Computed values

BuPO3H2 adsorbed on hydroxylated α-Al2O3(0001), with 15.3 bridging OH per nm², coverage 0.73 per nm², intact
functional: r2SCAN+rVV10
r_min(H···O), hydrogen bond O–H···O with adsorbate as H donor: 1.54 Å
largest change in O-H bond length on adsorption: 0.064 Å
largest change in P-O bond length on adsorption: -0.030 Å

wurtzite-structure AlN containing 8.33 at.% zinc and 8.33 at.% titanium relative to total cations, (0001) film, equibiaxial strain +1%, one SQS realization, cell contents Al40Zn4Ti4N48
functional: r2SCAN+rVV10
effective coordination number of N: 3.9
mean interatomic distance from N to its bonded neighbors: 1.909 Å

clean Cu(111), H2O adsorbed on a full inhibitor layer of ethanethiol (bound by EtSH → C2H5S* + ½ H2; 6.1 per nm²), 1.48 nm² of surface per supercell
functional: r2SCAN+rVV10
shortest distance from the molecule's H to the surface's C: 2.59 Å
adsorbate net charge from Bader analysis: -0.01 e

the gas-phase dissociative ionization e⁻ + LaOCl → LaO⁺ + Cl + 2 e⁻
functional: ωB97M-V//ωB97X-D3(BJ)
remark: not checked against measurements
minimum energy thermochemically required for the reaction at 0 K: 10.12 eV

α-Ga2O3 in #167, Ti_i
functional: DD-RSH-CAM
remark: a lower state may be missing; less sure for a partly filled d or f shell; the host's gap may be too wide; this method missed its lab check
trap level Et − Ev (+3/+2): 4.83 eV
trap depth Ec − Et (+3/+2): 1.07 eV

Nb5P3 in #62
functional: rev-vdW-DF2
d_min(Nb-Nb): 2.817 Å
d_min(Nb-P): 2.443 Å
d_min(P-P): 3.337 Å

amorphous In-Zn oxide (In:Zn = 1:2), O atom (bonded to 2 In and 2 Zn; 2.62 Å from the defect) at interstitial H (charge -1; as a hydroxyl; nearest metals Zn at 2.5 Å, Zn at 2.5 Å, Zn at 2.6 Å, Zn at 2.6 Å and In at 2.7 Å)
functional: r2SCAN
remark: such values missed their lab check; a learned potential made the glass; it may ionize in a larger cell; metals trap two of the electrons, and in HSE06 such forms are almost never as stable as charge +1; the sign means little, as η is near 1
C_Q(¹⁷O): 1.49 MHz
quadrupolar asymmetry parameter ηQ: 0.91

gaseous TeOCl2, name: dichlorooxotellurium
functional: binary-encounter-Bethe (BEB) theory on Hartree-Fock orbitals with an ωB97M-V threshold
remark: not checked against measurements
electron-impact total ionization cross section (TICS) at 100 eV: 10.8 Å²
electron-impact total ionization cross section (TICS) at 200 eV: 8.55 Å²
electron-impact total ionization cross section (TICS) at 500 eV: 4.99 Å²
electron-impact total ionization cross section (TICS) at 1000 eV: 3.01 Å²